Within rMGGAC, intermetallic Au₂InBi (No. 123) (-1.5% uniaxial strain parallel to [100]) (remark: doubtful: the run may have ended in a false, metastable or unconverged electronic or spin state) is found to have an electronic density of states near the Fermi level (within about 0.2 eV) of 0.414 states/eV per atom and an avg. Fermi velocity v_F of 10.12 10⁵ m/s.
LuFeSi (lutetium iron silicide) (No. 129) was studied in mBEEF, where its electronic density of states near the Fermi level (within about 0.2 eV) equals 0.670 states/eV per atom.
Rh2Ga2Ge (P-3m1) was studied in DFT-PBEsol (remark: doubtful: the average over energy may be far from the value at the Fermi level itself, and can even change the other way), where its electronic density of states near the Fermi level (within about 0.2 eV) equals 0.526 states/eV per atom.
RuCoSi (P4/nmm) was studied in DFT-PBEsol, where its electronic density of states near the Fermi level (within about 0.2 eV) equals 1.264 states/eV per atom, its DOS spin polarization near E_F equals -2.50 %, its G_VRH equals 99.34 GPa, its isotropic Young's modulus in the Voigt–Reuss–Hill (VRH) scheme equals 263.4 GPa, its elastic constant C11 equals 326.5 GPa and its elastic constant C12 equals 222.5 GPa.
UAuC₂ (uranium gold carbide) (No. 129) was studied in rVV10, where its electronic density of states near the Fermi level (within about 0.2 eV) equals 1.013 states/eV per atom, its DOS spin polarization near E_F equals 31.71 % and its largest on-site spin moment equals 1.340 μ_B.
AgSnSb (silver tin antimonide) (No. 156) was studied in DFT (r2SCAN), where its electronic density of states near the Fermi level (within about 0.2 eV) equals 0.421 states/eV per atom and its avg. Fermi velocity v_F equals 8.556 10⁵ m/s.
intermetallic NbNi (No. 51) (+1.2% uniaxial strain parallel to [001]) was studied in vdW-DF-C09, where its electronic density of states near the Fermi level (within about 0.2 eV) equals 1.085 states/eV per atom and its avg. Fermi velocity v_F equals 2.977 10⁵ m/s.
Within N12, intermetallic Co₇Ni₃ (No. 12) is found to have an electronic density of states near the Fermi level (within about 0.2 eV) of 1.070 states/eV per atom, a DOS spin polarization near E_F of -71.90 % and a largest on-site spin moment of 1.582 μ_B.